Calculated properties

the reaction Ru(CH2CHCHCH2)(PhEt)* → Ru(PhEt)* + CH2CHCHCH2* on Ru(0001) precovered with 3.8 NH per nm², 1.59 nm² cell, PhEt: ethylbenzene | rev-vdW-DF2 (remark: the barrier may be far too high, as the path may not begin at the reactant's lowest pose; DFT didn't follow the whole path) | Ru-C distance in the transition state (breaking bond): 2.78 Å | magnitude of the transition state's imaginary frequency (rigid slab): 39 cm-1 | net Bader charge on the adsorbate in the transition state: -0.66 e | zero-point correction to the forward barrier: -0.01 eV
reaction RuCl2(CO)3* → RuCl2(CO)2* + CO* on Ru/Si-terminated CsCl-type RuSi(110) precovered with 6.2 CH3 per nm², in-plane cell area 0.97 nm² | rev-vdW-DF2 (remark: the surface itself rearranges; the layer rearranges into a higher form than its reference, and a lower one may exist) | Ru-C distance in the transition state (breaking bond): 2.30 Å | magnitude of the transition state's imaginary frequency (rigid slab): 76 cm-1 | net Bader charge on the adsorbate in the transition state: -1.24 e | zero-point correction to the forward barrier: -0.02 eV